amorphous ternary oxide containing indium and zinc in a mole ratio of 1 to 5, Zn atom (with a share of the trapped electrons; neighbours O at 1.96 and 2.02 Å; H at 1.76 Å; nearest metal Zn at 2.51 Å; 1.71 Å from the defect) at an O vacancy with one H 2.7 Å away (charge -1; as H on metal; the missing O was bonded to 4 Zn; the metals nearest to the vacant site are Zn at 1.6 Å, Zn at 1.7 Å, Zn at 1.7 Å, Zn at 2.8 Å and Zn at 3.1 Å)
functional: LAK on r2SCAN geometries
remark: such values missed their lab check; a learned potential made the glass; metals trap two of the electrons, and in HSE06 such forms are almost never as stable as charge +1
quadrupole coupling C_Q of ⁶⁷Zn: 11.0 MHz
field-gradient asymmetry η: 0.75

amorphous ternary oxide containing indium and zinc in a mole ratio of 1 to 2, Zn atom (bonded to 4 O at 1.95 to 1.96 Å), non-defective cell, melt-quench realization 3
functional: HSE06 on r2SCAN geometries
remark: such values missed their lab check; a learned potential made the glass
quadrupole coupling C_Q of ⁶⁷Zn: 25.1 MHz

amorphous ternary oxide containing gallium and zinc in a mole ratio of 1 to 5, Zn atom (bonded to 4 O; 2.36 Å from the defect) at an O vacancy (charge 0; the missing O was bonded to 1 Ga and 3 Zn; nearest metals Zn at 1.6 Å, Ga at 1.6 Å, Zn at 2.4 Å, Zn at 2.4 Å and Ga at 3.2 Å)
functional: HSE06 on r2SCAN geometries
remark: such values missed their lab check; a learned potential made the glass
quadrupole coupling C_Q of ⁶⁷Zn: 32.4 MHz

amorphous phase of In-Ga-Zn-O with 1:3:6 cation stoichiometry, Zn atom (bonded to 5 O at 2.01 to 2.36 Å), non-defective cell, melt-quench realization 5
functional: HSE06 on r2SCAN geometries
remark: such values missed their lab check; a learned potential made the glass
quadrupole coupling C_Q of ⁶⁷Zn: 16.8 MHz

amorphous ternary oxide containing gallium and zinc in a mole ratio of 1 to 2, Zn atom (bonded to 4 O; 3.78 Å from the defect) at an O vacancy (charge 0; the missing O was bonded to 4 Zn; nearest metals Zn at 1.7 Å, Zn at 1.8 Å, Zn at 2.0 Å, Zn at 3.1 Å and Zn at 3.3 Å)
functional: r²SCAN
remark: such values missed their lab check; a learned potential made the glass
quadrupole coupling C_Q of ⁶⁷Zn: 19.7 MHz
field-gradient asymmetry η: 0.66

amorphous In-Zn oxide (In:Zn = 1:3), Zn atom (bonded to 4 O; 2.59 Å from the defect) at interstitial H (charge +1; as a hydroxyl; nearest metals Zn at 2.4 Å, Zn at 2.4 Å, Zn at 2.6 Å, Zn at 2.6 Å and In at 2.6 Å)
functional: HSE06 on r2SCAN geometries
remark: such values missed their lab check; a learned potential made the glass
quadrupole coupling C_Q of ⁶⁷Zn: -25.0 MHz

amorphous phase of In-Ga-Zn-O with 5:1:6 cation stoichiometry, Zn atom (bonded to 4 O; 3.94 Å from the defect) at an O vacancy holding one H (charge -1; as H on metal; the missing O was bonded to 4 In; nearest metals In at 1.5 Å, In at 2.1 Å, In at 2.2 Å, In at 2.5 Å and Zn at 3.7 Å)
functional: LAK on r2SCAN geometries
remark: such values missed their lab check; a learned potential made the glass; it may ionize in a larger cell; metals trap two of the electrons, and in HSE06 such forms are almost never as stable as charge +1
quadrupole coupling C_Q of ⁶⁷Zn: 24.8 MHz

amorphous phase of In-Ga-Zn-O with 2:1:3 cation stoichiometry, Zn atom (bonded to 4 O; 3.44 Å from the defect) at interstitial H (charge +1; as a hydroxyl; nearest metals Ga at 2.5 Å, In at 2.5 Å, Ga at 2.8 Å, Zn at 2.9 Å and In at 2.9 Å)
functional: HSE06 on r2SCAN geometries
remark: such values missed their lab check; a learned potential made the glass
quadrupole coupling C_Q of ⁶⁷Zn: 24.1 MHz

amorphous phase of In-Ga-Zn-O with 1:2:1 cation stoichiometry, Zn atom (bonded to 5 O; to 6 O without the defect; 2.73 Å from the defect) at interstitial H (charge +1; as a hydroxyl; nearest metals Ga at 2.4 Å, Ga at 2.4 Å, Zn at 2.6 Å, Zn at 2.7 Å and In at 2.8 Å)
functional: HSE06 on r2SCAN geometries
remark: such values missed their lab check; a learned potential made the glass
quadrupole coupling C_Q of ⁶⁷Zn: -20.2 MHz

amorphous Ga-Zn oxide (Ga:Zn = 1:1), Zn atom (neighbours O at 1.93, 1.97, 2.23 and 2.35 Å; H at 1.66 Å; nearest metal Ga at 2.76 Å; 1.66 Å from the defect) at interstitial H (charge -1; as H on metal; nearest metals Zn at 1.7 Å, Ga at 1.8 Å, Zn at 2.6 Å, Ga at 2.7 Å and Zn at 2.7 Å)
functional: r²SCAN
remark: such values missed their lab check; a learned potential made the glass; usually not the lowest form at this charge
quadrupole coupling C_Q of ⁶⁷Zn: -22.7 MHz
field-gradient asymmetry η: 0.86

amorphous ternary oxide containing indium and zinc in a mole ratio of 2 to 1, Zn atom (bonded to 4 O at 1.86 to 2.09 Å), non-defective cell, melt-quench realization 6
functional: r²SCAN
remark: such values missed their lab check; a learned potential made the glass
quadrupole coupling C_Q of ⁶⁷Zn: 25.6 MHz
field-gradient asymmetry η: 0.54

low-density amorphous InGaZnO₄ (4.75 g/cm³), Zn atom (bonded to 4 O; 3.33 Å from the defect) at interstitial H (charge +1; as a hydroxyl; nearest metals Ga at 2.4 Å, Zn at 2.6 Å, In at 2.7 Å, Ga at 3.2 Å and Zn at 3.3 Å)
functional: LAK on r2SCAN geometries
remark: such values missed their lab check; a learned potential made the glass; includes a lasting rearrangement of the glass
quadrupole coupling C_Q of ⁶⁷Zn: -14.6 MHz

amorphous Ga-Zn oxide (Ga:Zn = 5:1), Zn atom (bonded to 5 O; to 4 O without the defect; 3.28 Å from the defect) at interstitial H (charge -1; as H on metal; nearest metals Ga at 1.5 Å, Ga at 2.4 Å, Ga at 2.6 Å, Ga at 3.0 Å and Ga at 3.1 Å)
functional: LAK on r2SCAN geometries
remark: such values missed their lab check; a learned potential made the glass; usually not the lowest form at this charge
quadrupole coupling C_Q of ⁶⁷Zn: 13.6 MHz

amorphous ternary oxide containing gallium and zinc in a mole ratio of 2 to 1, Zn atom (with a share of the trapped electrons; neighbours O at 1.95, 1.98 and 2.03 Å; nearest metal Zn at 2.45 Å; 2.58 Å from the defect) at interstitial H (charge -1; as a hydroxyl; nearest metals Zn at 2.3 Å, Ga at 2.4 Å, Ga at 2.5 Å, Zn at 2.6 Å and Ga at 3.3 Å)
functional: HSE06 on r2SCAN geometries
remark: such values missed their lab check; a learned potential made the glass; it may ionize in a larger cell; metals trap two of the electrons
quadrupole coupling C_Q of ⁶⁷Zn: 14.8 MHz
field-gradient asymmetry η: 0.40

amorphous phase of In-Ga-Zn-O with 1:1:2 cation stoichiometry, Zn atom (bonded to 4 O; 2.96 Å from the defect) at an O vacancy with one H 4.3 Å away (charge -1; as H on metal; the missing O was bonded to 2 In and 2 Zn; the metals nearest to the vacant site are In at 1.7 Å, Zn at 1.9 Å, Zn at 2.0 Å, Zn at 2.6 Å and Zn at 3.3 Å)
functional: LAK on r2SCAN geometries
remark: such values missed their lab check; a learned potential made the glass; it may ionize in a larger cell; metals trap two of the electrons, and in HSE06 such forms are almost never as stable as charge +1; includes a lasting rearrangement of the glass
quadrupole coupling C_Q of ⁶⁷Zn: 20.1 MHz